phonons at Γ and the response to a field (r2SCAN+rVV10) predicts that cinnabar-type HgSe (temperature: 600, carriers: electrons, doping: 19) has a static permittivity, as AMSET was given it of 23.1 and a polar phonon's effective energy of 12 meV.

phonons at Γ and the response to a field (r2SCAN) gives CuBSeS [Cc] (temperature: 600, bands: hse06, carriers: holes, doping: 19) a static permittivity, as AMSET was given it of 9.6 and a polar phonon's effective energy of 53 meV.

phonons at Γ and the response to a field (r2SCAN+rVV10) gives Ca3SnSe4 [R-3m] (temperature: 600, bands: hse06, carriers: holes, doping: 19) a static permittivity, as AMSET was given it of 24.5 and a polar phonon's effective energy of 22 meV.

phonons at Γ and the response to a field (r2SCAN+rVV10) predicts that Sr4BiNTe [I4mm] has a static permittivity, as AMSET was given it of 17.6 and a polar phonon's effective energy of 24 meV.

phonons at Γ and the response to a field (r2SCAN+rVV10) gives Cu2BeGeTe4 [I-4] a static permittivity, as AMSET was given it of 15.2 and a polar phonon's effective energy of 27 meV.

phonons at Γ and the response to a field (r2SCAN) predicts that Li2SnS3 [Cc] has a static permittivity, as AMSET was given it of 7.5 and a polar phonon's effective energy of 38 meV.

phonons at Γ and the response to a field (r2SCAN) predicts that AgZnInTe3 [Cm] has a static permittivity, as AMSET was given it of 11.9 and a polar phonon's effective energy of 21 meV.

phonons at Γ and the response to a field (r2SCAN) gives Be2GeSiP4 [I-4] a static permittivity, as AMSET was given it of 10.3 and a polar phonon's effective energy of 54 meV.

phonons at Γ and the response to a field (r2SCAN+rVV10) predicts that CoSbS [P213] has a static permittivity, as AMSET was given it of 26.7 and a polar phonon's effective energy of 32 meV.

phonons at Γ and the response to a field (r2SCAN+rVV10) gives CuMgAuSiTe4 [I-4] a static permittivity, as AMSET was given it of 12.4 and a polar phonon's effective energy of 17 meV.

phonons at Γ and the response to a field (r2SCAN) gives Cu2BeSnSe4 [I-4] a static permittivity, as AMSET was given it of 13.3 and a polar phonon's effective energy of 28 meV.

phonons at Γ and the response to a field (r2SCAN+rVV10) predicts that Tl2P2S6 [Immm] (temperature: 600, carriers: holes, doping: 19) has a static permittivity, as AMSET was given it of 16.8 and a polar phonon's effective energy of 12 meV.

phonons at Γ and the response to a field (r2SCAN) predicts that Cu2SiS3 [Cmc21] has a static permittivity, as AMSET was given it of 9.6 and a polar phonon's effective energy of 50 meV.

phonons at Γ and the response to a field (r2SCAN+rVV10) predicts that SbAsTe3 [C2/m] (temperature: 900, carriers: electrons, doping: 19) has a static permittivity, as AMSET was given it of 99.6 and a polar phonon's effective energy of 15 meV.

phonons at Γ and the response to a field (r2SCAN+rVV10) predicts that Al2Te2Se [Cc] (temperature: 600, carriers: electrons, doping: 19) has a static permittivity, as AMSET was given it of 9.1 and a polar phonon's effective energy of 28 meV.

phonons at Γ and the response to a field (r2SCAN+rVV10) predicts that RbBiO2 [C2/c] has a static permittivity, as AMSET was given it of 11.3 and a polar phonon's effective energy of 43 meV.

phonons at Γ and the response to a field (r2SCAN+rVV10) predicts that K2TeSe3 [P21/c] has a static permittivity, as AMSET was given it of 6.6 and a polar phonon's effective energy of 17 meV.

phonons at Γ and the response to a field (r2SCAN) gives Ba3Mo2O9 [R-3c] (temperature: 900, bands: hse06, carriers: electrons, doping: 19) a static permittivity, as AMSET was given it of 17.7 and a polar phonon's effective energy of 42 meV.

phonons at Γ and the response to a field (r2SCAN+rVV10) gives zinc-blende CdTe [F-43m] a static permittivity, as AMSET was given it of 10.5 and a polar phonon's effective energy of 21 meV.

phonons at Γ and the response to a field (r2SCAN) gives Cu2ZnSiTeS3 [Cm] a static permittivity, as AMSET was given it of 10.2 and a polar phonon's effective energy of 34 meV.

phonons at Γ and the response to a field (r2SCAN+rVV10) predicts that Li2SiSe3 [Cc] has a static permittivity, as AMSET was given it of 7.1 and a polar phonon's effective energy of 47 meV.

phonons at Γ and the response to a field (r2SCAN+rVV10) predicts that GeSiO3 [R-3] has a static permittivity, as AMSET was given it of 11.6 and a polar phonon's effective energy of 82 meV.

phonons at Γ and the response to a field (r2SCAN+rVV10) predicts that CuGa3As2Se2 [P-4m2] has a static permittivity, as AMSET was given it of 13.3 and a polar phonon's effective energy of 31 meV.

phonons at Γ and the response to a field (r2SCAN) predicts that AgCuCdSiSe4 [I-4] (temperature: 600, bands: hse06, carriers: electrons, doping: 19) has a static permittivity, as AMSET was given it of 10.6 and a polar phonon's effective energy of 23 meV.